First-principles data

tetragonal VWPd in P4/nmm, #129 | PBEsol (remark: doubtful: the cell and its end members may not have kept one structure) | mixing enthalpy with respect to P4/nmm V$_2$Pd and P4/nmm W$_2$Pd 46.07 meV per atom